Calculated properties

## Pb6SnSe4Te3 (Cm), neutral Se vacancy (site 2 of 4), 42-atom cell
r2SCAN results
mean outward shift of the defect site's first shell of neighbours: -0.082 Å
largest shift of a host atom: 0.377 Å

## FeGaGe (Fddd), (010) surface, 6.4 Å film
PET-OMat-S (machine-learned potential) results
surface energy: 1.15 J/m²

## TiCo (Pnma), (100) surface, 5.2 Å film
PBEsol results
density of states within about 0.2 eV of the Fermi level: 0.832 states/eV per atom

## Fe6CoPtNi4 (No. 8), neutral Pt_Ni (site 1 of 4), 36-atom host supercell
HSE06 results
density of states within about 0.4 eV of the Fermi level: 0.344 states/eV per atom
spin polarisation near the Fermi level: -37.03 %
net spin moment of the cell: 70.61 μB
largest spin moment on one atom: 3.379 μB